CuCdGaS3 (Cm) was studied in HSE06 with spin-orbit coupling, where its ΔEg (smallest vertical gap minus band gap, HSE06 with SOC) equals 0.00 eV and its HSE06 band gap reduction due to spin-orbit coupling equals 0.00 eV.